A copper substitutional on lanthanum (CuLa) in A-type La2O3 (charge +1, spin 1/2, about C1 symmetry, nucleus: La with 7 O at 2.33 to 2.81 Å, 2.81 Å from the atom with the most spin) was studied in HSE06 (remark: a lower, rearranged state exists; the isotropic part lacks core polarization), where its isotropic part of the ¹³⁹La hyperfine tensor equals -12.5 MHz and its ¹³⁹La dipolar hyperfine term A_dip (A∥ = A_iso + 2A_dip) equals -0.84 MHz.